Simulation summary

Within transition-state theory on optB88-vdW//r2SCAN+rVV10, Si(NCO)4 adsorbed on bare (111) face of copper (0.88 nm² cell) (remark: not checked against measurements) is found to have a kB T² d ln k_des/dT for molecular desorption at 250 °C of 0.64 eV, a decadic logarithm of the molecular desorption rate constant in s⁻¹ at 150 °C of 9.7, a decadic logarithm of the molecular desorption rate constant in s⁻¹ at 250 °C of 11.2, a decadic logarithm of the molecular desorption rate constant in s⁻¹ at 350 °C of 12.2 and a decadic logarithm of the molecular desorption rate constant in s⁻¹ at 450 °C of 12.9.
Within transition-state theory on optB88-vdW//r2SCAN+rVV10, the reaction MoO2(acac)2 → MoO2(acac)* + acac* (MoO2(acac)2 = bis(acetylacetonato)dioxomolybdenum) on bare Ru(0001) (1.57 nm² cell, gas at 10 Pa) (remark: r2SCAN+rVV10 missed its lab check on sticking probabilities; a bond of the adsorbed molecule is much longer than in the gas; a higher saddle may lie on the way; an unconfirmed saddle; with estimated vibrations) is found to have a log10 of the rate constant from the adsorbed state in s⁻¹ at 250 °C of 8.3.
Within rev-vdW-DF2//r2SCAN+rVV10, the reaction Mo(CO)3(cht·H)* + H2 → MoH(CO)3(cht·H)* + H* (with that H on an atom that held the fragment) on methylated amorphous SiO2 (a model of SiOCH), with 2.8 Si-CH3 and 1.4 OH per nm², carrying the product of O-H* + Mo(cht)(CO)3 → O-Mo(CO)3(cht·H)* (1.45 nm² cell) (remark: not checked against measurements; a product has no bond to the surface, and might desorb; one patch of a glass that a learned potential made; other bonds change too; the precursor's own reaction is doubtful; the slab may have a lower form) is found to have an adsorbed-product state energy with respect to the isolated reactants of 0.21 eV.
The reaction [C4H9S]* + TaCl5 → Cl* + [C4H9S]TaCl4 at a full inhibitor layer of butanethiol (bound by BuSH → C4H9S* + ½ H2; 6.1 per nm²) on bare (110) face of tungsten (1.48 nm² cell, gas at 10 Pa) was studied in transition-state theory on optB88-vdW//r2SCAN+rVV10 (remark: not checked against measurements; from a constrained structure, not a true saddle; the final products' energy is unknown; with estimated vibrations), where its log10 of the net rate per site in s⁻¹ at 250 °C, ignoring competing reactions equals -32.4, its log10 of the net rate per site in s⁻¹ at 400 °C, ignoring competing reactions equals -25.4 and its log10 of the net rate per site in s⁻¹ at 550 °C, ignoring competing reactions equals -20.9.
Within transition-state theory on optB88-vdW//r2SCAN+rVV10, the reaction Ru(EtCp)2 → Ru(EtCp)* + EtCp* (Ru(EtCp)2 = bis(ethylcyclopentadienyl)ruthenium) on bare (110) face of tantalum (1.23 nm² cell, gas at 10 Pa) (remark: r2SCAN+rVV10 missed its lab check on sticking probabilities; a higher saddle may lie on the way) is found to have a log10 of the reverse rate constant in s⁻¹ at 250 °C of -1.0 and a log10 of the reactive sticking probability at 250 °C of 0.0.
Within r2SCAN+rVV10, the reaction [C2H4S2]H* + Ru(EtCp)2 → [C2H4S2]Ru(EtCp)* + EtCpH (Ru(EtCp)2 = bis(ethylcyclopentadienyl)ruthenium) at a full inhibitor layer of 1,2-ethanedithiol (bound by ethanedithiol + NH2* → C2H5S2* + NH3; 3.4 per nm²) on amorphous Si3N4 film surface with NH2 and NH site densities of 4.3 and 4.3 nm⁻², respectively (1.16 nm² cell) (remark: one patch of a glass that a learned potential made; the reference layer relaxed to a lower form; the slab has a lower form) is found to have a net Bader charge of the reacting S atom at the TS of -0.30 e, a net Bader charge of the reacting H atom at the TS of 0.20 e, a net Bader charge of the reacting Ru atom at the TS of 0.67 e and a net Bader charge of the reacting C atom at the TS of -0.14 e.
Bis(ethylcyclopentadienyl)ruthenium adsorbed on hydroxylated monoclinic HfO2(-111) slab with a terminal OH density of 2.3 nm⁻² and a bridging OH density of 2.3 nm⁻² (1.31 nm² cell) was studied in transition-state theory on r2SCAN+rVV10 (remark: not checked against measurements), where its kB T² d ln k_des/dT for molecular desorption at 250 °C equals 1.04 eV, its log10 of the desorption prefactor of the molecularly adsorbed species in s⁻¹ at 250 °C equals 17.8, its decadic logarithm of the molecular desorption rate constant in s⁻¹ at 150 °C equals 5.4, its decadic logarithm of the molecular desorption rate constant in s⁻¹ at 250 °C equals 7.8, its decadic logarithm of the molecular desorption rate constant in s⁻¹ at 350 °C equals 9.4 and its decadic logarithm of the molecular desorption rate constant in s⁻¹ at 450 °C equals 10.5.
Bis(acetylacetonato)dioxomolybdenum adsorbed on a full inhibitor layer of acetic acid (bound by AcOH + OH* → C2H3O2* + H2O; 5.4 per nm²), less one molecule per cell, on amorphous Al2O3 with 7.2 OH per nm² (1.11 nm² cell) was studied in transition-state theory on r2SCAN+rVV10 (remark: not checked against measurements; one patch of a glass that a learned potential made; the reference layer relaxed to a lower form; the slab has a lower form; with estimated vibrations), where its kB T² d ln k_des/dT for molecular desorption at 250 °C equals 1.09 eV, its log10 of the desorption prefactor of the molecularly adsorbed species in s⁻¹ at 250 °C equals 18.6, its decadic logarithm of the molecular desorption rate constant in s⁻¹ at 150 °C equals 5.6, its decadic logarithm of the molecular desorption rate constant in s⁻¹ at 250 °C equals 8.1 and its decadic logarithm of the molecular desorption rate constant in s⁻¹ at 350 °C equals 9.8.
Within r2SCAN+rVV10, MoCl5 adsorbed on a full inhibitor layer of imidazole (bound by imidazole → C3H3N2* + ½ H2; 3.9 per nm²), less one molecule per cell, on clean TiN(100) (1.78 nm² cell) (remark: not checked against measurements; the inhibitors move aside, over an unknown barrier) is found to have an adsorption energy for molecular (undissociated) adsorption, negative if favorable of -4.78 eV.
The reaction MoO2Cl2 → MoO2Cl* + Cl* (opening one of the surface's Si-Ge bonds) on Si0.5Ge0.5(100) with OH on each dimer's Si and H on its Ge, on alternate sides of the row (1.22 nm² cell) was studied in optB88-vdW//r2SCAN+rVV10 (remark: not checked against measurements; a structure isn't fully relaxed; its electronic state is in doubt; one random arrangement of the alloy; other bonds change too), where its adsorbed-product state energy with respect to the isolated reactants equals -0.90 eV.
The reaction MoO2(acac)2 → MoC10H14O5* + O* (MoO2(acac)2 = bis(acetylacetonato)dioxomolybdenum) on Si(100)-(2×1) with two H per dimer, one on each dimer atom (2.36 nm² cell, gas at 10 Pa) was studied in transition-state theory on optB88-vdW//r2SCAN+rVV10 (remark: r2SCAN+rVV10 missed its lab check on sticking probabilities), where its Ea(from adsorbed state, 250 °C) in the Arrhenius rate law equals 0.58 eV, its log10 of the rate constant from the adsorbed state in s⁻¹ at 250 °C equals 5.9 and its log10 of the site-normalised forward rate (s⁻¹) at 250 °C, reverse step neglected equals 0.9.
Within RPBE//r2SCAN+rVV10, the reaction Mo(PhEt)2 → C16H19Mo* + H* (by C-H scission, with the H going to the surface's N; Mo(PhEt)2 = bis(ethylbenzene)molybdenum) on bare c-TaN(100) (distorted) (1.54 nm² cell) (remark: r2SCAN+rVV10 missed its lab check on barriers; a higher saddle may lie on the way; a structure isn't fully relaxed; its electronic state is in doubt; the adsorbed molecule has a nearly broken bond; the ideal slab's distortion is peculiar to this cell) is found to have an activation barrier from the adsorbed state of 0.55 eV.
The reaction Ru(cymene)(chd) → Ru(chd)* + cymene* (Ru(cymene)(chd) = (1,3-cyclohexadiene)(p-cymene)ruthenium) on bare (110) face of molybdenum (1.12 nm² cell, gas at 10 Pa) was studied in transition-state theory on rev-vdW-DF2//r2SCAN+rVV10 (remark: this method missed its lab check on sticking probabilities; a higher saddle may lie on the way; crowded by its periodic images; the adsorbed molecule has a nearly broken bond; with estimated vibrations), where its log10 of the rate constant from the adsorbed state in s⁻¹ at 250 °C equals -9.9.
Within r2SCAN+rVV10, the reaction MoCl5 → MoCl4* + Cl* at a full inhibitor layer of (dimethylamino)trimethylsilane (bound by SiMe3(NMe2) → SiC5H14N* + ½ H2; 1.9 per nm²), less one molecule per cell, on bare Ir(111) (1.59 nm² cell) is found to have a Mo–Cl distance between the reacting atoms in the transition state of 3.02 Å, a Mo–Ir distance between the reacting atoms in the transition state of 2.41 Å and a Cl–Ir distance between the reacting atoms in the transition state of 2.52 Å.
Within r2SCAN+rVV10, the reaction [C4H9O3P]H* + MoCl5 → [C4H9O3P]MoCl4* + HCl at a full inhibitor layer of butylphosphonic acid (bound by BuPO3H2 + OH* → PC4H10O3* + H2O; 3.4 per nm²) on amorphous MoO3 with 4.1 OH per nm² (a model of molybdenum's native oxide) (1.46 nm² cell) (remark: not checked against measurements; from a constrained structure, not a true saddle; one patch of a glass that a learned potential made; the products lie above the transition state) is found to have an ETS relative to the separated reactants of -0.44 eV.